Computed values

Crystal	Space group	System	Functional	Remark	Activation energy of diffusion with equilibrium vacancies (Mo-rich) [eV]	Activation energy of diffusion with equilibrium vacancies (P-rich) [eV]
MoP	P-6m2	V migration by the vacancy mechanism, on Mo's site, paired with a vacancy of Mo, rich limits set by the pure elements or spontaneous vacancies, ignoring other compounds	PBEsol on r2SCAN geometries	the same calculation in r2SCAN missed its lab check; diffusion in real samples may be far faster	6.53	5.00